Calculated properties

compound; case; functional; remark; net growth per cycle (GPC) of Rh at 100 °C [atoms/nm²]; net growth per cycle (GPC) of Rh at 200 °C [atoms/nm²]
thermal ALD of rhodium films on the Rh(111) substrate from the amidinate [Rh(Me-amd)(CO)2] with consecutive CH3CH2I and H2 steps; doses: 10 Pa for 2 s then 100 Pa for 10 s then 100 Pa for 10 s, with 5 s purges, Me-amd: N,N'-dimethylacetamidinate; a mean-field microkinetic model on rev-vdW-DF2 (worse than guessing on published processes); "this model missed its lab check; the model has no sink for the precursor's carbon, so any that stays limits growth; no growth of Rh; that may be false, as this functional puts deposition too far uphill"; 0.00; 0.017